Computed values

[r2SCAN-D4//ωB97X-D3(BJ)] gas-phase reaction Hf(CH3O)(MeCp)2(CH3) + Si(OH)(NH2)3 → Hf(OSi(NH2)3)(MeCp)2(CH3) + CH3OH, second reactant: a molecular model of a silanol on nitride; surface modeled: silicon nitride (remark: not checked against measurements): Δ‡H at 298 K (singlet PES, referenced to separated reactants) = -11.6 kJ/mol
[ωB97M(2)//PBE0-D3(BJ)] the gas-phase reaction SeH(OSiMe3) → Se + SiMe3(OH) (remark: not checked against measurements; the products need a change of spin): ΔH‡ (298 K), one step = 169.9 kJ/mol
[PBE0-D3(BJ)//ωB97X-D3(BJ)] gas-phase reaction Si(CH3)2(N(CH3)2)2 + SiH(NH2)3 → SiH(CH3)2(N(CH3)2) + Si(NH2)3(N(CH3)2), second reactant: a molecular model of a hydride on nitride; surface modeled: silicon nitride (remark: not checked against measurements): Δ‡H at 298 K (singlet PES, referenced to separated reactants) = 83.3 kJ/mol
[PW6B95-D3(BJ)//ωB97X-D3(BJ)] the gas-phase abstraction Ir(MeCp)(chd) + O → Ir(cyclo[C(CH2)CHCHCHCH])(chd) + OH, chd: 1,3-cyclohexadiene (remark: the same calculation in ωB97M-V missed its lab check on activation energies; a lower saddle may exist): activation enthalpy ΔH‡ at 298 K for the triplet pathway from isolated reactants = -10.8 kJ/mol
[optB88-vdW//PBE0-D3(BJ)] gas-phase reaction Al(iPr-amd)(C2H5)2 → AlH(iPr-amd)(C2H5) + C2H4, iPr-amd: N,N'-diisopropylacetamidinate (remark: the same calculation in ωB97M-V missed its lab check on main-group barriers): enthalpy of activation at 298 K for a single step = 191.2 kJ/mol